Computed values

Ir2NbGa (P4/mmm, no. 123); r2SCAN meta-GGA; electrons per atom (filled shells, Ir 5d) 8.0; band centre from the Fermi level (filled shells, Ir 5d) -3.15 eV; electrons per atom (filled shells, Nb 4d) 4.1; band centre from the Fermi level (filled shells, Nb 4d) -2.74 eV; electrons per atom (filled shells, Ga 4s) 1.0; band centre from the Fermi level (filled shells, Ga 4s) -8.07 eV
Li3AlSiO5 (Pna21, no. 33); r2SCAN meta-GGA; bulk over shear modulus 1.56; longitudinal sound speed 7.97 km/s; transverse sound speed 4.68 km/s; mean sound speed 5.19 km/s; Debye temperature 721 K; minimum lattice thermal conductivity 2.1 W/(m K)